Simulation summary

HISS gives an As monovacancy (VAs) in zinc-blende GaAs (net magnetization 1 μB (q = 0), 0 μB (q = -1)) (remark: one charge is never the lowest (negative U); such values missed their lab check) a relaxation energy (charge 0, from the geometry of charge -1) of 0.67 eV and a relaxation energy (charge -1, from the geometry of charge 0) of 0.72 eV.
HSE06 on r2SCAN geometries gives an H atom (neighbours Ga at 1.63 Å (which has 3 O), Ga at 1.84 Å (3 O); nearest O at 2.65 and 2.76 Å) at an O vacancy holding one H (charge 0; as H on metal; the missing O was bonded to 3 Ga; nearest metals Ga at 1.6 Å, Ga at 1.9 Å, Ga at 2.1 Å, Ga at 3.6 Å and Ga at 3.6 Å) in amorphous oxide of Ga and Zn in the atomic ratio 2:1 (remark: not checked against measurements; a learned potential made the glass; this form is never the stable one in HSE06) an isotropic ¹H hyperfine coupling of 115 MHz, a principal ¹H hyperfine value (smallest in size) of 104 MHz, a principal ¹H hyperfine value (middle in size) of 107 MHz and a principal ¹H hyperfine value (largest in size) of 134 MHz.